[r²SCAN+U] CrPtNaO4 (space group P21/m, monoclinic): volume per atom = 12.5 Å³ per atom
[PBE] La3Sb2Te3 (space group P63/mcm, hexagonal): volume per atom = 32.5 Å³ per atom